DFT results

Crystal  Space group  Case  Functional  Remark  net magnetic moment μ [μB/atom]  experiment
cobalt (Co)  No. 225  (001) surface plane, d_slab = 19.0 Å  GGA-PBEsol  -  1.67  -
BaCr2As2  I4/mmm  (101) surface, 3.8 Å film  r²SCAN  not the ground state  1.60  -
tapiolite iron(II) tantalate(100) surface  -  d_slab = 7.2 Å  AM05  -  0.44  -
ZnNi2Co2La  No. 40  -  GGA-PBE  -  0.40  -
VCo2Al  Fm-3m  -  GGA-PBEsol  -  0.50  saturation moment per atom = 0.46 μB (L2_1)
Ni3Pt2  -  (100)-cut slab, roughly 8 Å in thickness, a {211} face of the cubic parent, outermost platinum substituted with manganese  optB88-vdW  -  1.25  -
NiFe2Ru(110) surface  No. 123  d_slab = 4.2 Å  GGA-PBEsol  -  1.43  -
CsCl-type FeCo(110) surface  -  d_slab = 8.0 Å  r²SCAN  -  2.35  -
MoFeCuMg  P4mm  (110) surface, 7.5 Å film  RPBE  -  0.65  -
manganese bismuth (MnBi)  No. 194  (11-20) surface plane, d_slab = 8.6 Å  DFT-LDA  -  1.74  -
PrH3O3(0001) surface  No. 176  d_slab = 7.5 Å  GGA-PBE  -  0.29  -
YHoN2  P4/mmm  -  HSEsol  -  1.00  -
AgAuNi2(010) surface  No. 12  d_slab = 4.2 Å  DFT-LDA  -  0.33  -
ferric chloride (FeCl3)  -  2D slab  GGA-PBEsol  not the ground state  1.25  -
orthorhombic CoMnSi(010) surface  -  d_slab = 5.4 Å  GGA-PBEsol  -  1.27  -
CrLi2O3(010) surface  No. 9  d_slab = 8.4 Å  GGA-PBE  -  0.33  -